Crystal	Space group	Functional	Result
gadolinium vanadium oxide (Gd$_{2}$V$_{2}$O$_{7}$)	#2	r²SCAN+U	average partial charge on gadolinium by Bader partitioning 2.22 e; average partial charge on vanadium by Bader partitioning 2.11 e; average partial charge on oxygen by Bader partitioning -1.24 e
intermetallic BaRhIrZn	#160	r2SCAN	Ba 5p PDOS per atom integrated over occupied states 6.0; centroid of the occupied Ba 5p PDOS (E$_{F}$ = 0) -13.79 eV; Rh 4d PDOS per atom integrated over occupied states 8.5; centroid of the occupied Rh 4d PDOS (E$_{F}$ = 0) -2.62 eV; Ir 5d PDOS per atom integrated over occupied states 8.3; centroid of the occupied Ir 5d PDOS (E$_{F}$ = 0) -2.47 eV